Calculated properties

ZrTiN(0 1 0) slab in C2/m, 6.3 Å slab by HSE06 → calculated band gap 0.0 eV
ScPt2In, thin film exposing the (110) face, thickness ~7 Å, Cd replacing the outermost In atoms by HSE06 → calculated band gap 0.0 eV
Rh in R-3m, (0001) surface, 19.6 Å film by PBEsol → calculated band gap 0.0 eV [lab value: bulk Rh (phase not stated): band gap = 0 eV (a metal, no gap)]
Pd7InSb2As2 in C2/m by r2SCAN → calculated band gap 0.0 eV
MgGaAlSeS2Te in P1 by HSE06 → calculated band gap 3.0 eV
antifluorite Mg2C(1 1 1) slab, 18.8 Å slab by WC → calculated band gap 0.9 eV
Rb2WClI5 in I4mm by optB88-vdW → calculated band gap 0.0 eV
SrPtIn(0 0 1) slab in P213, 10.5 Å slab by r²SCAN+SOC → calculated band gap 0.0 eV
Y5PtS4 in I4/mmm by HSE06 → calculated band gap 0.0 eV
V5W2Cr(1 0 0) slab in I4/mmm, 10.6 Å slab by HISS → calculated band gap 0.0 eV
Pb3Sn2SSe4 in I4/mmm, (100) surface, 8.5 Å film by HSEsol → calculated band gap 1.3 eV
AgAl in P21/m by HSE06 → calculated band gap 0.0 eV
LaNi4Si2(1 0 1) slab in I4/mcm, 7.7 Å slab by HSE06 → calculated band gap 0.0 eV
Ti6CuTe2, thin film exposing the (10-10) face, thickness ≈ 12 Å, indices referred to the ordered cell by HSE06 → calculated band gap 0.0 eV
Mg5In in R32 by HSE06 → calculated band gap 0.0 eV
V2Sn3S10 in C2/m, sheet, 1 layer by HSE06+D3(BJ) (remark: doubtful: the cells may be in different spin or electronic states, so their differences needn't come from the stated change) → calculated band gap 0.4 eV
Ti2TaMo3 in P4mm by HSE06 → calculated band gap 0.0 eV
Ta3MoAs3P in Cm, (010) surface, 5.0 Å film by HSE06 → calculated band gap 0.0 eV
PtCoCu2 in I-4m2 by HSE06 → calculated band gap 0.0 eV
BaPdMnGa in Cm by HSE06 → calculated band gap 0.0 eV
KScSeTe(11-20) slab in R3m, 6.1 Å slab by HLE17 → calculated band gap 1.1 eV
ZrSHCl in R3m, 2D form, 2-layer-thick film by HSE06+D3 → calculated band gap 1.7 eV
CoTiRhSe4 in Cm by r2SCAN (remark: doubtful: the gap is so narrow that the bands may be crossed or inverted) → calculated band gap 0.1 eV
Ir3RhAl4 in I4/mmm, (100) surface, 4.2 Å film by r2SCAN → calculated band gap 0.0 eV